Calculations on Pt incorporated on the Si sublattice in alpha-trisilicon tetranitride (Wyckoff position 6c, coordinated by 4 N at an average distance of 1.74 Å) with DFT-r2SCAN (remark: this charge state isn't settled) yield a nearest-neighbor Pt-N distance (charge state 0) of 1.88 Å and a magnitude of the Pt displacement from its lattice site for defect charge 0 of 0.39 Å.
Calculations on Pt on Al's site in wurtzite AlN [P63mc] with DFT-HSE06 yield a nearest-neighbor Pt-N distance (charge state -1) of 2.09 Å, a magnitude of the Pt displacement from its lattice site for defect charge -1 of 0.19 Å, a nearest-neighbor Pt-N distance (charge state -2) of 2.05 Å, a magnitude of the Pt displacement from its lattice site for defect charge -2 of 0.44 Å, a nearest-neighbor Pt-N distance (charge state -3) of 2.09 Å and a magnitude of the Pt displacement from its lattice site for defect charge -3 of 0.56 Å.
Calculations on Pt in an interstitial position in hexagonal boron nitride with DFT-HSE06 yield a nearest-neighbor Pt-N distance (charge state +2) of 2.18 Å, a nearest-neighbor Pt-N distance (charge state +1) of 2.09 Å, a nearest-neighbor Pt-N distance (charge state 0) of 2.07 Å and a nearest-neighbor Pt-B distance (charge state -2) of 2.12 Å.